| Formula | Space group | Case | Method | Remark | Result |
|---|---|---|---|---|---|
| Ag2Br2HgI2 | P2 | - | GW (G0W0@HSE06) | - | calculated widest gap in the density of states around EF 2.613 eV; calculated energy of the lowest unoccupied state relative to the highest occupied state 2.613 eV |
| Co2NiRu | R3m | - | HSE06 hybrid DFT | doubtful: it includes the strain energy of another functional's geometry | E_form 0.09 eV atom⁻¹ |
| BaCoSe2O8 | R-3 | neutral O vacancy (4-fold site), 36-atom cell | DD-RSH-CAM | - | calculated widest gap in the density of states around EF 5.862 eV; calculated energy of the lowest unoccupied state relative to the highest occupied state 5.862 eV; total spin magnetic moment of the cell 9 μ_B; largest on-site spin moment 2.801 μ_B |
| Heusler AlCo2Nb (110) | - | 8.3 Å thin film | DFT (PBEsol) | - | total magnetic moment per atom 0.07 Bohr magnetons per atom |
| CuRhZn6 | Pmm2 | - | HSE06 hybrid DFT | - | electronic density of states near the Fermi level (within about 0.4 eV) 0.239 states/eV per atom |
| La2O6ScTi | P2_1/c | - | WC | - | total magnetic moment per atom 0.10 Bohr magnetons per atom |
| Mn2ZrCSi | Cmcm | N substituting for C, 1 in 6 | PBEsol+DMFT | - | largest long-lived d-shell local moment in the paramagnetic state 0.945 μ_B; largest instantaneous d-electron local moment 2.125 μ_B |
| Ge3Si4Sn7 | P1 | neutral point defect V_Ge (site 1 of 3), 42-atom cell, μi = μi(pure element) | MACE-MPA-0 (machine-learned potential) | doubtful: a label or description may not fit the structure that was computed | formation enthalpy 1.56 eV |
| beta-Si2W | - | point defect Cd_Si, 1 of 18 replaced | LAK | doubtful: it includes the strain energy of another functional's geometry | energy of substitution 2.42 eV |
| BaPdSn3 | - | (100) surface slab, thickness ≈ 10 Å | DFT-LDA | - | calculated Eg 0.00 eV |
| AsNb4Ni | P4/mcc | neutral point defect V_As, 24-atom cell, μi = μi(pure element) | AM05 | doubtful: it includes the strain energy of another functional's geometry | formation enthalpy 2.44 eV |
| NbSe2 | P6_3/mmc | point defect Sb_Se (site 2 of 2), 1 of 32 replaced | rVV10 | - | energy of substitution 1.81 eV |
| Ca2FeP2Ru3Si2 | C2 | - | r2SCAN meta-GGA | - | electronic density of states near the Fermi level (within about 0.4 eV) 0.486 states/eV per atom; ΔE_mix vs. I4mm CaFe2SiP and I4mm CaRu2SiP 15.08 meV/atom |
| Cu2Ti | Fd-3m | point defect Ta_Ti, 1 of 8 replaced | r2SCAN meta-GGA | - | energy of substitution 0.57 eV |
| α-IrLi2O3 (010) | - | 8.4 Å thin film | r2SCAN meta-GGA | - | mean distance to the closest neighbouring atom 1.911 angstrom; vertical distance between the film's topmost and bottommost nuclei 8.600 angstrom; min. internuclear distance 1.715 angstrom |
| HfO8Ti2W (010) | Cmmm | 10.0 Å thin film | HISS | - | calculated Eg 0.00 eV |